{"formula": "amorphous multicomponent oxide with In, Ga and Zn cations in a mole ratio of 1:3:6", "case": "O vacancy (charge +1; the missing O was bonded to 4 Zn; nearest metals Zn at 1.9 Å, Zn at 2.0 Å, Zn at 2.8 Å, Zn at 2.9 Å and Zn at 3.2 Å)", "xc": "HSE", "remark": "not checked against measurements; a learned potential made the glass", "energy relative to the mean of the two neighbouring charge states (positive if this form is never stable) [eV]": 0.48}
{"formula": "amorphous InZnO_x (In/Zn = 1/1)", "case": "In atom (bonded to 5 O; to 6 O without the defect; 2.69 Å from the defect) at an O vacancy holding one H (charge +1; as H on metal; the missing O was bonded to 3 In and 1 Zn; nearest metals Zn at 1.9 Å, In at 2.2 Å, In at 2.6 Å, In at 2.7 Å and Zn at 2.7 Å)", "xc": "HSE06 on r2SCAN geometries", "remark": "such values missed their lab check, which had only other elements; a learned potential made the glass; the sign means little, as η is near 1", "quadrupole coupling C_Q of ¹¹⁵In [MHz]": 216}